First-principles data

Calculations on trigonal Al3NPAs in P3m1, #156 with MACE-MPA-0 (machine-learned potential) yield a bulk modulus B of 96 GPa.